First-principles data

baddeleyite (zirconium dioxide) | DFT (PBE) | volumetric mass density 5.67 g/cc | E_hull (compound itself excluded from the hull) -325 meV atom⁻¹ | atomization energy per atom 7.57 eV atom⁻¹ [observed: density = 5.73 g/cm³ (baddeleyite, single crystal, approximate, natural mineral), cohesive energy = 7.63 eV per atom (monoclinic, atomization enthalpy at 298 K, thermochemical cycle)]
NaMnO₂ (sodium manganese dioxide) (P2₁/c) | DFT (PBE) | computed E_g (direct) 1.86 eV
Ti₃CuP₂ (P4̄m2) | DFT (r2SCAN) | heat of formation -0.93 eV atom⁻¹
CsAuHg (Cmcm) | DFT (r2SCAN) | heat of formation -0.25 eV atom⁻¹